| Formula | Symmetry | Case | lab value | Theory | Remark | Result |
|---|---|---|---|---|---|---|
| MnP-type nickel monosilicide (001) surface | - | film 5.5 angstroms in thickness | - | DFT (PBEsol) | - | mean nearest-neighbour distance 2.222 Å; slab thickness between the outermost nuclei 3.860 Å; smallest interatomic separation 2.198 Å |
| YScInN3 (yttrium scandium indium nitride) | P3m1, #156 | neutral Y-on-Sc antisite, 24 atoms per supercell, pure elements as reference | - | PET-OMat-S (machine-learned potential) | - | ΔEf 0.30 eV |
| KAg3Se2 | C2/m | (110) surface, 8.5 Å film | - | SCAN | - | electron affinity χ 3.03 eV |
| orthorhombic GeS | Pnma | - | band gap 1.65 eV | hybrid DFT (HSE06) | - | calculated energy gap 1.72 eV |
| 4H-tin disulfide | - | 2D sheet, 1L nanosheet | - | PBE+D3(BJ) | - | effective mass of electrons 0.38 m0 |
| CoPdSi2 (cobalt palladium silicide) | P21, #4 | - | - | DFT (r2SCAN) | doubtful: it includes the strain energy of another functional's geometry | E_form -0.31 eV/atom |
| zinc oxide | - | (110)-cut slab, ≈10 Å thick, Zn → Cd substitution at the outermost Zn sites | - | DFT (PBE) | - | calculated Eg^dir 0.362 eV |
| Mg6GaSb (magnesium gallium antimonide) | Pmm2, #25 | neutral Mg-site vacancy (site 4 of 4), 32 atoms per supercell | - | DFT (PBEsol) | - | density of states within about 0.4 eV of the Fermi energy 0.449 states/eV per atom |
| YCI | C2/m, #12 | 2D sheet, 1L nanosheet | - | rev-vdW-DF2 | - | E_form -1.08 eV/atom |
| In2GaAlO6 | R3 | neutral In-on-Al antisite, 40-atom cell, from the pure elements | - | DFT (PBE) | doubtful | ΔEf 3.80 eV |
| ordered Ga0.75Al0.25N | Pm, #6 | Mn replacing Al, 1 out of 4 | - | DFT (PBEsol) | - | energy of substitution 3.73 eV |
| HfNb2TiO8 (hafnium niobium titanium oxide) | Pmmm, #47 | - | - | hybrid DFT (HSE06) | - | calculated energy gap 0.00 eV |
| θ-alumina (110) surface | - | film 8.6 angstroms in thickness | Al2O3 (phase not stated): mean surface energy 0.905 J/m² (polycrystal) | DFT (PBE) | - | E_surf 1.79 J/m² |
| Ga3AlAs2Sb2 | P3m1, #156 | neutral Sb-site vacancy (site 2 of 2), 32 atoms per supercell | - | DFT (LDA) | - | density of states within about 0.4 eV of the Fermi energy 0.110 states/eV per atom |
| Cu2ZnHfS4 (copper zinc hafnium sulfide) | I-4, #82 | Ag replacing Cu (site 1 of 2), 1 out of 8 | - | DFT (PBE) | - | calculated maximum gap around the Fermi energy 1.361 eV; calculated energy separation between the highest filled and lowest empty states 1.361 eV |
| Mn-Ni-Al compound MnNiAl | P63/mmc, #194 | - | - | SevenNet-l3i5 (machine-learned potential) | - | E_form -0.43 eV/atom |